DFT results

| Formula | Case | Theory | Remark | Energy above the polar orthorhombic phase (Pca2_1) [meV per formula unit] |
|---|---|---|---|---|
| tetragonal HfO₂ (P42/nmc) whose cation sites are 3.12% La and 3.12% Sc and whose O sites are 1.56% vacant for charge compensation | zero external stress, random alloy modelled by one Hf₃₀LaScO₆₃ SQS | DFT-LDA | the same calculation in r2SCAN+rVV10 missed its lab check; the tetragonal cell is distorted, and is tetragonal only on average | 24.5 |
| Yb-doped monoclinic ZrO₂ (P21/c) with Yb on 18.8% of cation sites and charge-compensating vacancies on 4.69% of O sites | zero external stress, random alloy modelled by one Zr₂₆Yb₆O₆₁ SQS | HSE06 on r2SCAN+rVV10 geometries | not checked against measurements; the polar phase is strongly distorted; the monoclinic phase is strongly distorted | -34.5 |